Computed values

Formula; Symmetry; System; lab value; Functional; Remark; Result
Zr₃ScN₄; Pm3̄m, cubic; -; -; DFT-PBEsol; -; formation energy -2.00 eV/atom
GaPd₂NiSi₂; Pnma, orthorhombic; -; -; DFT-r2SCAN; -; volume 14.1 Å³/atom
Co₃Fe₄Sc; P4/mmm, tetragonal; (104) surface plane; -; DFT-r2SCAN; -; work function 4.45 eV
SrO; P-3m1; -; SrO (cubic, Fm-3m): shear modulus = 59 GPa (polycrystal, 293 K), Young's modulus = 143 GPa (293 K, polycrystal average from single-crystal data); DFT-r2SCAN; -; "shear modulus 55 GPa; Young's modulus 138 GPa"
ScRh3Sn2; P6mm; -; -; DFT-r2SCAN; -; formation energy -0.63 eV/atom
BiTlS₂; R3̄m, rhombohedral; -; band gap = 0.4 eV; DFT-HSE06; -; calculated least direct gap 0.84 eV
Ba₅Nb₂O₁₁; Cmcm, orthorhombic; (111) surface plane; -; DFT-r2SCAN; perhaps lowered by a distortion; surface energy 0.81 J/m2
VThN₂; Pnma, orthorhombic; -; -; DFT-r2SCAN; -; calculated band gap 0.00 eV
Ir₅OsRuW₅; P2/m, monoclinic; (001) surface plane, slab: large; -; RPBE; -; "adsorption energy of N by RPBE -1.24 eV; adsorption energy of O by RPBE -0.47 eV; adsorption energy of N less that of O by RPBE -0.78 eV"
V₄Si₉; C222, orthorhombic; -; -; DFT-r2SCAN; the magnetic order is undecided; "largest atomic moment 0.36 μB; magnetisation 0.04 T; size of the spin polarisation at Fermi level 8 %; lead of parallel spins over the best other order 0.0 meV per magnetic atom"
TiThLaRbO₆; P4/nmm, tetragonal; -; -; DFT-r2SCAN; -; "mean surface energy of the equilibrium shape 0.32 J/m²; share of the equilibrium shape on its main form of face 71 %; flatness of the equilibrium shape 5.71; elongation of the equilibrium shape 1; sphericity of the equilibrium shape 0.58; formation energy of a 5 nm particle -3.429 eV per atom"
Fe₂La₃Sb₆; P2₁/m, monoclinic; (001) surface plane; -; DFT-r2SCAN; -; surface energy 0.75 J/m2
Ti₃K₂O₆; P2₁/m, monoclinic; -; -; DFT-r2SCAN; -; "mean surface energy of the equilibrium shape 0.32 J/m²; share of the equilibrium shape on its main form of face 64 %; flatness of the equilibrium shape 3.31; elongation of the equilibrium shape 1.56; sphericity of the equilibrium shape 0.64; formation energy of a 5 nm particle -2.793 eV per atom"
In₂₀Nb₇Zr; Cmcm, orthorhombic; -; -; DFT-r2SCAN; -; "density 8.23 g/cm³; energy above competing phases -1 meV/atom; cohesive energy 3.69 eV/atom; states at Fermi level 0.47 per eV per atom"
AlKSb₄; Pnma, orthorhombic; (001) surface plane; -; DFT-r2SCAN; may be polar; surface energy 0.46 J/m2
ordered In₀.₅Ga₀.₅Te; R3m, rhombohedral; -; -; the study of doping limits (r2SCAN+rVV10, against HSE06's band edges); -; "p-type doping limit above the valence-band top -0.92 eV; n-type doping limit below the conduction-band bottom -0.21 eV"
Ba3Sc2O5Cl2; I4/mmm; -; -; DFT-r2SCAN; -; magnetic moment 0.00 μB/atom
ZrPa₂N₃; Immm, orthorhombic; -; -; DFT-r2SCAN; -; bulk modulus 194 GPa
NiBa₂O₄; I4/mmm, tetragonal; -; -; DFT-r2SCAN; the magnetic order is undecided; magnetic moment 0.11 μB/atom
BaSrMgWO6; F-43m; -; -; DFT-r2SCAN; -; bulk modulus 141 GPa
Nb₂Sr₇O₁₂; R3̄, rhombohedral; (101̄4) surface plane; -; DFT-r2SCAN; on (10−14), nearest to O and Sr; "barrier to splitting adsorbed H2 in r2SCAN 0.03 eV; transition-state energy for splitting H2 in r2SCAN -0.16 eV"
Hf5BN4; I4/m; (001) surface; -; DFT-r2SCAN; -; adsorption energy of whole H2O in r2SCAN -0.82 eV
Sc11Nb3O24; P1; -; -; DFT-r2SCAN; -; volume 11.4 Å³/atom
GeSeS; I41/acd; -; -; r2SCAN+rVV10; -; calculated band gap 2.13 eV
Sr2P7Br; P213; interstitial H; -; the study of a defect (r2SCAN, against HSE06's band edges); -; "formation energy of interstitial H⁺ at the valence-band top 0.00 eV; defect's formation energy in mid-gap, under the growth that favours it 1.41 eV"
Cu₇S₄; P4̄3m, cubic; element: Cu, temperature: 600, vacancies: 0; -; PET-MAD corrected by r2SCAN, by classical dynamics; -; "log tracer diffusion coefficient of Cu (or its upper limit) at 600 K in the perfect crystal -5.28 log₁₀ of cm²/s; activation energy of Cu's diffusion in the perfect crystal, in dynamics under a potential corrected by DFT 0.22 eV"
NiSe; Cmcm, orthorhombic; -; -; DFT (LDA); -; bulk modulus 104 GPa
Ca₂LiIBr₂ClF; P1̄, triclinic; -; -; r2SCAN+rVV10; -; "density 2.92 g/cm³; cohesive energy 4.05 eV/atom"
Mg₉SrK₁₇OF₃₅; I4mm, tetragonal; -; -; r2SCAN+rVV10; -; volume 14.4 Å³/atom
TiLiO₂; I4₁/amd, tetragonal; -; -; DFT-r2SCAN; -; "largest atomic moment 0.29 μB; magnetisation 0.00 T; size of the spin polarisation at Fermi level 0.00 %; lead of parallel spins over the best other order -5 meV per magnetic atom"
ScPd₂LiTe₂; P4̄m2, tetragonal; -; -; r2SCAN+rVV10; -; formation energy -0.98 eV/atom
AlMnSi; I4mm, tetragonal; -; -; derived from r2SCAN, and from the RPA on the lowest face (on RPBE's orbitals, with r2SCAN's relaxation); -; Griffith toughness by the RPA 1.22 MPa √m